{"compound": "(0001)-oriented Mn₃N₄ surface", "space_group": "#164", "method": "r²SCAN+rVV10", "surface energy [J/m²]": 0.23}
{"compound": "InSnTe", "space_group": "R-3m", "method": "HSE06 with spin-orbit coupling", "excess of the least direct gap over the band gap by HSE06 with spin-orbit coupling [eV]": 0.00, "narrowing of HSE06's band gap by spin-orbit coupling [eV]": 0.13, "band gap by HSE06 without spin-orbit coupling [eV]": 0.20}
{"compound": "Mn₂Rh₂S₅", "space_group": "#160", "method": "r²SCAN+rVV10", "volume [Å³ per atom]": 17.4}
{"compound": "AlN", "space_group": "Pnma", "system": "no spin", "experiment": "AlN (P63mc): density 3.25 g/cm³ (ceramic), cohesive energy 5.76 eV per atom (heats of formation)", "method": "r2SCAN", "density [g/cm³]": 2.89, "cohesive energy [eV/atom]": 5.69}
{"compound": "V₂WO₇", "space_group": "#2", "method": "r²SCAN+U+rVV10", "volume [Å³ per atom]": 10.5}
{"compound": "BaSnMoO₆", "space_group": "#2", "method": "r2SCAN", "net moment [μB per atom]": 0.00}
{"compound": "TbTiVN₄", "space_group": "#129", "method": "r2SCAN", "density [g/cm³]": 6.59, "energy above competing phases [meV/atom]": 212, "states at Fermi level [per eV per atom]": 0.36}
{"compound": "Ca₃N₂", "space_group": "#12", "experiment": "Ca3N2 (Ia-3): formation enthalpy -434 kJ/mol", "method": "r2SCAN", "energy of formation [eV per atom]": -0.89}
{"compound": "Co11Pt4Ge", "space_group": "I4/mmm", "method": "r2SCAN", "largest atomic moment [μB]": 2.07, "magnetisation [T]": 1.29, "size of the spin polarisation at Fermi level [%]": 74, "lead of parallel spins over the best other order [meV per magnetic atom]": 91}
{"compound": "CaIr2O5", "space_group": "P42/mnm", "method": "r2SCAN", "largest atomic moment [μB]": 0.40, "magnetisation [T]": 0.22, "size of the spin polarisation at Fermi level [%]": 35, "lead of parallel spins over the best other order [meV per magnetic atom]": 4.1}
{"compound": "Pb₂O₃", "space_group": "#14", "method": "r²SCAN+rVV10", "net moment [μB per atom]": 0.00}
{"compound": "MgZrTe₃", "space_group": "#148", "method": "r²SCAN+rVV10", "volume [Å³ per atom]": 30.0}
{"compound": "AgCu₂O₄", "space_group": "#88", "system": "double counting: following, bands: r2scan, kelvin: 600", "method": "r²SCAN+DMFT at 600 K, paramagnetic", "paramagnet's gap by DMFT [eV]": 0.0, "paramagnet's largest lasting local moment along one axis by DMFT [μB]": 0.52, "largest instantaneous local moment along one axis by DMFT [μB]": 0.85}
{"compound": "TlCuFe₂Se₂S₂", "space_group": "#119", "method": "r2SCAN", "volume [Å³ per atom]": 22.0}
{"compound": "HfVZn₂", "space_group": "#156", "method": "r2SCAN", "density [g/cm³]": 9.31, "energy above competing phases [meV/atom]": 47, "cohesive energy [eV/atom]": 3.66, "states at Fermi level [per eV per atom]": 0.47}
{"compound": "K₃OsNb₂O₆(BO₃)₂", "space_group": "#38", "method": "HSE06", "calculated least direct gap [eV]": 2.50}
{"compound": "NaCaY2Mn2Zr2O12", "space_group": "Cc", "method": "a test of r²SCAN's magnetic order (no splitting calculated)", "remark": "not an altermagnet", "mean altermagnetic splitting in HSE06 [eV]": 0.000}
{"compound": "Fe₂MoO₆", "space_group": "#41", "method": "r²SCAN+U", "volume [Å³ per atom]": 12.9}
{"compound": "NiTiMoO₆", "space_group": "#2", "method": "r²SCAN+U", "density [g/cm³]": 4.34, "energy above competing phases [meV/atom]": 105}
{"compound": "U3N5", "space_group": "C2/c", "method": "r2SCAN", "energy of formation [eV per atom]": -1.60}
{"compound": "alpha-cristobalite SiO₂", "experiment": "SiO2 (hexagonal, P3121): band gap 8.9 eV (direct)", "method": "an optimally tuned hybrid", "calculated band gap [eV]": 10.12}
{"compound": "Ba₃RuO₆", "space_group": "#14", "method": "r2SCAN", "energy of formation [eV per atom]": -2.26}
{"compound": "Fe₆Al₉Ge", "space_group": "#99", "method": "PBEsol", "energy of formation [eV per atom]": -0.34}
{"compound": "SrInAlO4", "space_group": "P4122", "method": "r2SCAN", "energy of formation [eV per atom]": -2.52}
{"compound": "Mn₂Si₃O₈", "space_group": "#81", "method": "r²SCAN+U", "calculated least direct gap [eV]": 2.01}
{"compound": "Sb₂SiTe₄", "space_group": "#166", "method": "rev-vdW-DF2", "energy of formation [eV per atom]": -0.03}
{"compound": "Lu₂Pd₃S₆", "space_group": "#229", "method": "HSE06 with spin-orbit coupling", "excess of the least direct gap over the band gap by HSE06 with spin-orbit coupling [eV]": 0.00, "narrowing of HSE06's band gap by spin-orbit coupling [eV]": 0.06}
{"compound": "Ti₃Co₅B₂", "space_group": "#127", "method": "r2SCAN", "net moment [μB per atom]": 0.00}
{"compound": "orthorhombic BeSiN₂", "space_group": "#33", "method": "r2SCAN", "shear modulus [GPa]": 188, "Young's modulus [GPa]": 446}
{"compound": "(031)-oriented ScMo₂Co₃Ge₃ surface", "space_group": "#44", "system": "treated as non-magnetic", "method": "r²SCAN+rVV10", "remark": "may be polar", "surface energy [J/m²]": 2.50}
{"compound": "CuAl2Sn2P5", "space_group": "C2", "method": "r²SCAN+rVV10", "energy of formation [eV per atom]": -0.35}
{"compound": "Cu3ZnBeO5", "space_group": "Pmna", "method": "r²SCAN+U", "remark": "not an altermagnet", "spin polarisation of a current along its best direction [%]": 0.00, "largest altermagnetic splitting [eV]": 0.00, "mean altermagnetic splitting [eV]": 0.000}